formula & system & theory & remark & core-level In 3d binding-energy shift (relative to its element's mean in the defect-free film) [eV] \\
\hline
amorphous InGaZnO4 of low density (5.24 g/cm³) & In atom (with a share of the trapped electrons; neighbours O at 2.11, 2.20 and 2.37 Å; nearest metal Zn at 2.81 Å; 2.67 Å from the defect) at an O vacancy holding one H (charge -1; as H on metal; the missing O was bonded to 1 In, 1 Ga and 1 Zn; nearest metals Zn at 1.6 Å, Ga at 2.1 Å, In at 2.7 Å, In at 3.6 Å and In at 3.7 Å) & r2SCAN ΔSCF & not checked against measurements; a learned potential made the glass; metals trap two of the electrons, and in HSE06 such forms are almost never as stable as charge +1; includes a lasting rearrangement of the glass; without the cell's charged background, about 0.2 eV higher per unit of positive charge & -0.18 \\